Computed values

With r²SCAN+rVV10, we obtain for the neutral Va_Zn defect (site 3 of 3) in Mg3CdZn3O7 (Cm) (28-atom cell, chemical potentials of the pure elements) a formation energy E_f of 6.5 eV. Calculations on a neutral H interstitial in KHBr2 (P63/mmc) (32-atom cell, from the pure elements) with N12 (remark: doubtful: it includes the strain energy of another functional's geometry) yield a formation energy E_f of 1.5 eV. Calculations on α-BFO with PBEsol+DMFT yield a largest long-lived d-shell local moment in the paramagnetic state of 4.685 μB and a largest instantaneous d-shell magnetic moment of 4.713 μB. With LDA, we obtain for the Br_Si defect in barium disilicide (BaSi2) (P4332) (1 of 16 replaced) a computed E_LUMO − E_HOMO of 0.000 eV. With r²SCAN+SOC, we obtain for the K_Sr defect in BaSrZnAl (R3m) (1 of 7 replaced) a ΔE_sub of 0.8 eV. With r2SCAN, we obtain for the (10-11) surface of LaAl2C2 (P-3m1) (5.5 Å thick film) a DOS within ~0.2 eV of EF of 0.413 states/eV per atom. Calculations on the P_S defect (next to 6 Ca) in Ca2MgS3 (P-3m1) (1 of 12 replaced) with r2SCAN yield a lattice parameter along the a axis of 3.908 Å, a lattice constant c of 9.689 Å, a mean dopant-site bond length (CN = 6) of 2.856 Å and a relative change in mean atomic volume of 0.779 %. Calculations on MgCd3Te4 (Pmm2) with r2SCAN yield a lattice parameter along the a axis of 4.629 Å, a length of lattice vector b of 9.243 Å and a lattice constant c of 6.521 Å. With r2SCAN, we obtain for the neutral As_In defect (next to 4 As) in In2Ga4P3As3 (P1) (24 atoms/cell) a computed E_LUMO − E_HOMO of 0.000 eV. With PBEsol, we obtain for the (110) surface of Pd2ZnIn (Fm-3m) (6.7 Å thick film) a γ_surf of 1.1 J/m². Calculations on Co4InSe8 (I-4m2) with HSE06 yield a DOS within ~0.4 eV of EF of 0.330 states/eV per atom. With RS-DDH, we obtain for CdHgZn2Te4 (P-4m2) a computed largest energy gap near the Fermi level of 1.180 eV and a computed E_LUMO − E_HOMO of 1.180 eV. With PBEsol, we obtain for a 2D slab of AsP an ionization energy of 5.7 eV. Calculations on a neutral Au vacancy in BaAuCu (P-6m2) (24-atom cell) with SCAN+rVV10 (remark: doubtful) yield a DOS within ~0.4 eV of EF of 0.423 states/eV per atom. With HSE06, we obtain for the (010) surface of Ru2Si (Pnma) (8.0 Å film) an E_vac − EF of 4.8 eV. With PBEsol+D3(BJ), we obtain for the neutral Va_In defect (site 1 of 4) in In4P3Sb (P1) (32 atoms/cell) (remark: doubtful: the moment doesn't fit the electron count, so bands are partly filled on this k-mesh) a total magnetization of the cell of 0.865 μB and a maximum atom-resolved spin moment of 0.150 μB. With TM, we obtain for V4Mo3 (R-3m) a DOS within ~0.4 eV of EF of 0.983 states/eV per atom. With PBEsol, we obtain for the (010) surface of La4GeP2 (Cmcm) (13.7 Å thick film) an E_vac − EF of 2.8 eV. Calculations on the (11-20) surface of Hf3ZrBi2P2 (P3m1) (5.7 Å thick film) with PBEsol yield an E_vac − EF of 4.2 eV. Calculations on SrNbO3 (R-3c) with PBEsol yield a formation enthalpy of -2.9 eV/atom. Calculations on Hf8C3N4 (C2/m) with r2SCAN yield a lattice parameter along the a axis of 9.124 Å, a length of lattice vector b of 9.150 Å and a lattice constant c of 6.460 Å. With SG4, we obtain for Zr15SnNb4C8N12 (Cm) a DOS within ~0.4 eV of EF of 0.278 states/eV per atom. Calculations on the neutral Al_Ga defect in BeGaAlTe4 (I-4) (35 atoms/cell) with PBEsol+D3(BJ) yield a computed largest energy gap near the Fermi level of 1.256 eV and a computed E_LUMO − E_HOMO of 1.256 eV. Calculations on CrSb3SeS7 (R3m) with revTPSS (remark: doubtful: it includes the strain energy of another functional's geometry) yield a formation enthalpy of -0.3 eV/atom. Calculations on a neutral Pt-on-Co antisite in Mn6CoPt (P4/mmm) (32-atom cell) with PBEsol (remark: doubtful) yield a DOS within ~0.4 eV of EF of 0.818 states/eV per atom, a spin polarisation near the Fermi level of -6.67 %, a total magnetization of the cell of 8.556 μB and a maximum atom-resolved spin moment of 2.517 μB. With PBEsol, we obtain for Hf substituting for V in B2 VRu (Pm-3m) (1 in 16) a DOS within ~0.4 eV of EF of 1.537 states/eV per atom. Calculations on a 2D slab of Mo2S3Se (Pmc21) (3-layer-thick film) with HSE06+D3 yield an average nearest-neighbor distance ⟨dNN⟩ of 2.400 Å, a thickness between the outermost atoms of 15.99 Å and an average interlayer spacing of 6.367 Å. Calculations on FeCo3Pd2 (P-3m1) with r2SCAN (remark: without LO-TO splitting) yield a maximum zone-center phonon frequency (no LO-TO splitting) of 257 cm⁻¹. With r2SCAN, we obtain for SiTe (P-3m1) a DOS within ~0.4 eV of EF of 0.210 states/eV per atom. Calculations on Sn5PbSiO8 (P-4m2) (middle pair) with PBEsol yield a computed largest energy gap near the Fermi level of 1.122 eV and a computed E_LUMO − E_HOMO of 1.122 eV. With WC, we obtain for FeCo4Ga5 (P4/mmm) a total magnetic moment per atom of 0.0 μ_B/atom. With BEEF-vdW, we obtain for the Pd_Ir defect (14-fold site) in Zr3Ir4 (R-3) (1 of 16 replaced) a ΔE_sub of -0.3 eV.